Si(100)-(2×1):Cl with one Cl per dimer atom, etch step (*Si)2(*SiCl)SiCl + CF2(g) → (*Si)(*SiCl)SiCl-CF2-*Si (CF2 inserting into the Si-Si back bond), 1.18 nm² cell; RPBE//r2SCAN+rVV10 (remark: not checked against measurements); binding energy of the reactant to the surface (negative if bound) 0.06 eV; reaction energy from separated reactants to product -0.33 eV
α-cristobalite SiO2(101) with 4.9 single silanols per nm², etch step (*O)3Si(CH3) + HF(g) → (*O)2SiF(CH3) + *OH (HF breaking the Si-O back bond), 1.63 nm² cell; HSE06-D3(BJ)//r2SCAN+rVV10 with a CCSD(T) cluster correction (remark: not checked against measurements); binding energy of the reactant to the surface (negative if bound) -0.57 eV; reaction energy from separated reactants to product 0.61 eV